DFT results

When MoHfO5 (Cm, no. 8) is calculated with PET-MAD-S 1.6 (machine-learned potential) (remark: without LO-TO splitting), the highest zone-center phonon frequency is 899 cm⁻¹.